ZnPdTeO₆ (#102) by r2SCAN+rVV10 => computed band gap 0.83 eV
wurtzite-derived Zn₃MoN₄ by r2SCANh => computed band gap 3.21 eV
WC-type ZrSe (P-6m2) by r2SCAN+rVV10 => computed band gap 0.00 eV
KGa3 (I-4m2), start: r²SCAN by GW (G₀W₀@r2SCAN) => computed band gap 0.62 eV
Bi₂Sn₃Se₆ (bismuth tin selenide) (#166) by optB86b-vdW => computed band gap 0.13 eV
LaIr₂O₆ (lanthanum iridium oxide) (#162) by DFT-HSE06 => computed band gap 0.74 eV
chalcopyrite MgSiN₂ by DFT-HSE06 => computed band gap 4.74 eV [observed: MgSiN2 (Pna21): band gap = 5.6 eV (X-ray emission and absorption)]
MnTaOF5·4H2O (P21) by r2SCAN+U+rVV10 => computed band gap 2.97 eV
LiCaBO3 (Pbca) by DFT-r2SCAN => computed band gap 5.96 eV
TaSe₅ (tantalum selenide) (#63) by DFT-HSE06 => computed band gap 0.00 eV
Sc₃GeN₂ (#194) by DFT-HSE06 => computed band gap 0.00 eV
Mg₆Ge₂Si (#71) by DFT-HSE06 => computed band gap 0.52 eV
BaMg₂(PO₄)₂ (#147) by DFT-HSE06 => computed band gap 6.63 eV
LiLaAlGe2 (I-4m2) by DFT-r2SCAN => computed band gap 0.00 eV
Y₂CuS (yttrium copper sulfide) (#63) by DFT-HSE06 => computed band gap 0.00 eV
ordered ZnTe₀.₈₇₅S₀.₁₂₅ (#111) by r2SCAN+rVV10 => computed band gap 1.73 eV
chalcopyrite CuGaTe₂ (#122) by DFT-HSE06 => computed band gap 1.32 eV [observed: band gap = 1.24 eV (chalcopyrite)]
Co₇Pd intermetallic (#187) by DFT-r2SCAN => computed band gap 0.00 eV
Ba₂ZnN₂ (barium zinc nitride) (#139) by DFT-HSE06 => computed band gap 1.28 eV
TeBr (#12) by DFT-HSE06 => computed band gap 1.41 eV
Li₅InCl₈ (lithium indium chloride) (#65) by DFT-HSE06 => computed band gap 5.26 eV
CuP₄S₃Br (#2) by DFT-HSE06 => computed band gap 2.93 eV
Sc₂Zr₂Co₂In₅ intermetallic (#10) by DFT-r2SCAN => computed band gap 0.00 eV
K₂Mg₃H₈ (potassium magnesium hydride) (#65) by DFT-r2SCAN => computed band gap 3.46 eV